[DD-PBE0 on HSE06 geometries] w-aluminium nitride, (O_N–Ti_Al) defect complex, charge -1, spin 3/2, about C1 symmetry, nucleus: Al with 4 N at 1.81 to 1.90 Å, 3.2 Å from the atom with the most spin: quadrupole coupling constant C_Q(²⁷Al) = -5.18 MHz, local spin population from Voronoi analysis = 0.014 electrons
[HISS] As dangling bond (backed by two Ga and one As) with O in place of the As near the interface of Al2O3 on As-terminated GaAs(001), site in GaAs, distance to interface 2 = 1.2 Å, lower (001) face with As termination, next to Al2O3 (remark: one site in one model; one charge is only metastable; the defect moves or rebonds away from this site; the same calculation in HSE06 missed its lab check): thermodynamic charge transition level ε(+2/+1) referenced to the GaAs valence band maximum = -0.37 eV
[HSE06-D3(BJ)//r2SCAN+rVV10] clean GaN(10-10), etch step F2(g) → 2 F (each on 1 Ga) (F2 breaking its F-F bond), 0.99 nm² slab model (remark: not checked against measurements): energy of the product state with respect to the non-interacting reactants = -5.62 eV
[harmonic transition-state theory on rev-vdW-DF2] Si2H6* → SiH3SiH2* + H*, Ni/Si-terminated NiSi(111), 1.3 iPr-amd nm⁻² precoverage, 1.54 nm² cell, iPr-amd: N,N'-diisopropylacetamidinate (remark: this method missed its lab check on clean surfaces' barriers; the layer rearranges into a higher form than its reference, and a lower one may exist; the barrier may be far too high, as the top wasn't joined to the reactant; no saddle, as the path falls straight to the products): log10(k_rev/s⁻¹) at 300 °C, per site at unit coverages = -0.2
[transition-state theory on r2SCAN+rVV10] CaMgSi2O6 with an amorphous structure, reaction Si-O + NH3 → Si-NH2 + H-O of one molecule with one Si-O bond, scission of one typical 1.68 Å bond, first shell of attacked Si: 4 O, of departing O: 2 Si + 1 Mg, O-centered angles involving this bond 96° and 126° (remark: not checked against measurements; a learned potential made the glass; other bonds change too; the search is unsure in glasses with a metal; includes the molecule's move from another atom, where it may react more easily; rough, as the saddle's unstable mode wasn't resolved; no tunnelling or back reaction): log10 of the first-order rate constant in s⁻¹ at 400 °C for a molecule adjacent to the bond = 6.5, log10 of the first-order rate constant in s⁻¹ at 900 °C for a molecule adjacent to the bond = 9.2
[r²SCAN] amorphous In-Ga-Zn-O (In:Ga:Zn = 2:3:1), O atom (bonded to 1 In, 1 Ga and 1 Zn at 1.86 to 2.10 Å), defect-free quenched configuration #8 (remark: such values missed their lab check; a learned potential made the glass): C_Q (e²qQ/h) of ¹⁷O = 4.64 MHz, electric field gradient asymmetry parameter = 0.81
[LAK on r2SCAN geometries] amorphous In-Ga-Zn-O (In:Ga:Zn = 1:3:2), Zn atom (with a share of the trapped electrons; neighbours O at 1.93, 1.98 and 2.05 Å; nearest metal In at 2.56 Å; 2.19 Å from the defect) at an O vacancy holding one H (charge -1; as H on metal; the missing O was bonded to 2 In, 1 Ga and 1 Zn; nearest metals Ga at 2.1 Å, In at 2.2 Å, Zn at 2.2 Å, In at 2.4 Å and Zn at 3.2 Å) (remark: such values missed their lab check; a learned potential made the glass; it may ionize in a larger cell; metals trap two of the electrons, and in HSE06 such forms are almost never as stable as charge +1): ⁶⁷Zn quadrupolar coupling constant C_Q = 16.1 MHz, electric field gradient asymmetry parameter = 0.50
[ωB97X-D3(BJ)] the transition state of the gas-phase abstraction Zn(C2H5)2 + O → Zn(CH3CH)(C2H5) + OH, triplet path: net spin population (α − β) on the first reactant moiety = 1.40
[PBEsol ΔSCF on r2SCAN+rVV10 geometries] Mo(110), with half a layer of O in threefold hollows (2×1), C atom (in C4H10O3P; bonded to 2 H, C and P) of reacted BuPO3H2 (split into C4H10O3P (on Mo) and H (on O)), coverage 0.55 per nm² (remark: not checked against measurements; other products may be lower): core-level C 1s binding-energy shift (relative to C bonded to 2 H, C and P in gaseous BuPO3H2, after adding the adsorbate-free surface's work function) = -0.45 eV
[B3LYP-D4/C-PCM] the first transition state in the aqueous cleavage of the Si-O bond of SiF3-OGa(OH)2(H2O) (a cluster model of a silicate of Ga) by OH⁻, 3 further explicit waters, etchant at 1 mol/L, associative path; at this point: Si-O forms: Si–O(leaving group) distance = 1.573 Å, imag. freq. (abs. value) = 68 cm-1, r(Si–O, forming) = 2.450 Å, bond angle between the attacking and departing groups = 85 °
[r2SCAN+rVV10] (-111)-oriented β-ZrF4 surface, ligand transfer F* + CCl4 → Cl* + CFCl3, which hands Cl to a top Zr atom (originally bonded to 6 F), A = 1.80 nm² per surface cell: zero-point correction to the adsorption energy before reaction = 0.02 eV, ZPE(separated products) − ZPE(separated reactants) = 0.02 eV
[HSE06] ferroelectric lithium metaniobate, Fe_Nb (remark: this charge state isn't settled): nearest-neighbour Fe–O distance, charge state +6 = 1.69 Å, displacement of Fe from the lattice site in charge state +6 = 0.89 Å, nearest-neighbour Fe–O distance, charge state +4 = 1.83 Å, displacement of Fe from the lattice site in charge state +4 = 0.69 Å, nearest-neighbour Fe–O distance, charge state 0 = 1.74 Å, displacement of Fe from the lattice site in charge state 0 = 0.02 Å
[DD-PBE0 on HSE06 geometries] zincblende gallium monophosphide, Ti_Ga, charge 0, spin 1/2, about D2 symmetry, nucleus: P with 4 Ga at 2.36 Å, 5.96 Å from the atom with the most spin, mean of 4 alike: local spin population from Voronoi analysis = -0.002 electrons
[TASK on r2SCAN geometries] MgZnO2 (Pmc21) with 6.25% of the Mg sites occupied by Sb (1.3×10²¹ cm⁻³), ordered alloy, periodic neutral dopants, undoped r2SCAN lattice, site symmetry m, no SOC (remark: the same calculation in HSE06 missed its lab check; another form is close in energy, and other methods may prefer it; the mass is rough, as the band is strongly mixed): optical effective mass of the conduction electrons = 0.883 m0, unscreened plasma frequency = 1.44 eV
[harmonic transition-state theory on RPBE//rev-vdW-DF2] HCOOH* → HCO* + OH* on rhodium(111) with a preadsorbed acac layer of 1.9 acac per nm², 1.57 nm² cell, acac: acetylacetonate (remark: any barrier to entering the layer is left out): log10 of the reactive uptake coefficient at 300 °C, excluding site blocking by the layer = -11.3
[HSE06] rutile tin(IV) oxide, (In_Sn–Sb_Sn) defect complex, charge +1, spin 1/2, about Cs symmetry, nucleus: Sn with 6 O at 2.07 to 2.08 Å, 3.7 Å from the atom with the most spin: local spin population from Voronoi analysis = 0.000 electrons